First-principles data

An Y dopant on a Ca site in Ir3RuCa2Si4 (P-4m2, #115) (1-in-8 replacement) was studied in DFT (PBEsol), where its substitution energy equals -0.9 eV.
Within r2SCAN meta-GGA, a S dopant on a Sb site (site 2 of 3) in Al2Ga5P4Sb3 (Cm, #8) (1-in-9 replacement) (remark: doubtful) is found to have a substitution energy of -0.5 eV.
A Ge dopant on a Ga site (site 1 of 2) in ordered Ba0.5Sr0.5GaAl (P4mm, #99) (1-in-8 replacement) was studied in DFT-LDA (remark: doubtful: it includes the strain energy of another functional's geometry), where its substitution energy equals -0.1 eV.
A Bi dopant on a Mo site in MAX-phase GaMo2C (1-in-16 replacement) was studied in r2SCAN+SOC (remark: doubtful: it includes the strain energy of another functional's geometry), where its substitution energy equals 4.7 eV.
C substituting for Se in β-GaSe (P63/mmc) (1 in 16) was studied in r2SCAN+D3(BJ), where its substitution energy equals 4.3 eV.
Within DFT (PBEsol), an As dopant on a Se site (next to 3 Cd and 1 Mg) in ordered Mg0.125Cd0.75Zn0.125Se (I-4m2, #119) (1-in-16 replacement) is found to have a substitution energy of 2.2 eV.
Within HSE06 hybrid DFT, a Ga dopant on an Al site in AlCs2F5 (P4/mmm, #123) (1-in-4 replacement) (remark: doubtful: it includes the strain energy of another functional's geometry) is found to have a substitution energy of 3.6 eV.
A Br dopant on a Te site in BiLa2Te (R-3m, #166) (1-in-7 replacement) was studied in rev-vdW-DF2 (remark: doubtful: it includes the strain energy of another functional's geometry), where its substitution energy equals 0.2 eV.
Within DFT (PBEsol), a Ga dopant on a Cd site in Zn2SnCdTe4 (I-4, #82) (1-in-4 replacement) (remark: doubtful) is found to have a substitution energy of 0.8 eV.
Se substituting for I (site 2 of 2) in Na5BrI4 (I4/mmm) (1 in 12) was studied in SevenNet-0 (machine-learned potential), where its substitution energy equals 1.7 eV.
A Zr dopant on a Ti site in Al16Pt7Ti6 (Fm-3m, #225) (1-in-6 replacement) was studied in DFT (PBEsol), where its substitution energy equals -0.5 eV.
Within rVV10, a Sb dopant on a W site in ordered W0.5Mo0.5SeTe (P-3m1, #164) (1-in-6 replacement) is found to have a substitution energy of 2.7 eV.
Zn substituting for As in Ti4As3 (I-43d) (1 in 12) was studied in r2SCAN meta-GGA, where its substitution energy equals 1.7 eV.
P substituting for N (site 2 of 2) in Ta2N (P-31m) (1 in 9) was studied in HSE06 hybrid DFT, where its substitution energy equals 2.9 eV.
Within DFT (PBEsol), a Hf dopant on a Nb site (4-fold site) in Nb3NaO8 (Pmmn, #59) (1-in-12 replacement) is found to have a substitution energy of 0.6 eV.
A Ni dopant on a Co site in β-AlCo (1-in-16 replacement) was studied in HSE06 hybrid DFT, where its substitution energy equals -0.1 eV.
La substituting for Ta in TaCo2Al (Fm-3m) (1 in 8) was studied in mBEEF (remark: doubtful: it includes the strain energy of another functional's geometry), where its substitution energy equals 2.8 eV.
A Sn dopant on a Bi site in BiCuSr (P-6m2, #187) (1-in-8 replacement) was studied in SG4, where its substitution energy equals 0.2 eV.
Within DFT (PBEsol), an Al dopant on a Sn site in Sn2LaBa3O9 (P-3m1, #164) (1-in-4 replacement) is found to have a substitution energy of -1.2 eV.
Within SevenNet-0 (machine-learned potential), Pb substituting for Al in La5Pd2Al (Fmmm) (1 in 4) is found to have a substitution energy of -0.8 eV.
Within DFT (PBEsol), B substituting for C in Sn2Ge3C (P3m1) (1 in 4) is found to have a substitution energy of -1.4 eV.
A Mn dopant on a vanadium site in tetragonal spinel V2ZnO4 (1-in-8 replacement) was studied in DFT (PBEsol), where its substitution energy equals 1.8 eV.
A Sb dopant on a Zr site in ZrHf2S4Se2 (P1, #1) (1-in-4 replacement) was studied in rVV10, where its substitution energy equals 4.4 eV.
An As dopant on a Se site (site 1 of 7) in Mo3TaSe7Te (P1, #1) (1-in-14 replacement) was studied in r2SCAN+D3(BJ)-ATM+SOC (remark: doubtful: it includes the strain energy of another functional's geometry), where its substitution energy equals 1.5 eV.
A Rb dopant on a Cs site in CdLiCsTe2 (I-4m2, #119) (1-in-9 replacement) was studied in vdW-DF2 (remark: doubtful: it includes the strain energy of another functional's geometry), where its substitution energy equals 0.2 eV.
A Se dopant on a Te site in VAg3Te4 (P-43m, #215) (1-in-16 replacement) was studied in MS0 (remark: doubtful: it includes the strain energy of another functional's geometry), where its substitution energy equals -0.3 eV.
Within MACE-MPA-0 (machine-learned potential), O substituting for N (next to 3 Hf, 1 Sc and 2 Zr) in ScHf2ZrN4 (P2/m) (1 in 16) is found to have a substitution energy of -1.5 eV.
Within DFT-LDA, a S dopant on a Se site in ordered Mg0.25Cd0.25Zn0.5Se (I-42m, #121) (1-in-16 replacement) (remark: doubtful: it includes the strain energy of another functional's geometry) is found to have a substitution energy of -0.4 eV.
Within HSE06 hybrid DFT, a Ta dopant on a Ti site in TiFe2O5 (C2/c, #15) (1-in-4 replacement) (remark: doubtful: it includes the strain energy of another functional's geometry) is found to have a substitution energy of 0.9 eV.
Within OFR2, Ca substituting for Yb in YbIr2 (Fd-3m) (1 in 8) (remark: doubtful: it includes the strain energy of another functional's geometry) is found to have a substitution energy of 0.7 eV.
A Si dopant on a P site in ordered Ga0.2Al0.8P0.8As0.2 (I-4, #82) (1-in-16 replacement) was studied in PET-OMat-S (machine-learned potential), where its substitution energy equals 2.1 eV.
A S dopant on a N site (6-fold site) in VBa2N3 (Cmcm, #63) (1-in-18 replacement) was studied in r2SCAN+rVV10, where its substitution energy equals 0.6 eV.